Computed values

- a-SiO₂ (4.1 OH/nm²), reaction [C2H3O2]* + Mo(cht)(CO)3 → [C2H3O2]Mo(cht)(CO)2* + CO (Mo(cht)(CO)3 = tricarbonyl(cycloheptatriene)molybdenum) at a full inhibitor layer of acetic acid (bound by AcOH + OH* → C2H3O2* + H2O; 3.4 per nm²), surface cell area 1.45 nm²: HSE06-D3(BJ)//r²SCAN+rVV10 (remark: not checked against measurements; one patch of a glass that a learned potential made; the slab has a lower form) E(adsorbed products) − E(separated reactants) 0.41 eV, reaction energy from the separated reactants to the separated products 0.70 eV
- reaction Ru(hfac)2* + H* → Ru(hfac)* + Hhfac* on Ru(0001), Hhfac: hexafluoroacetylacetone (enol), hfac: hexafluoroacetylacetonate: optB88-vdW//rev-vdW-DF2 (remark: this method puts whole depositions too far uphill) ΔE of reaction with adsorbates at infinite separation 0.87 eV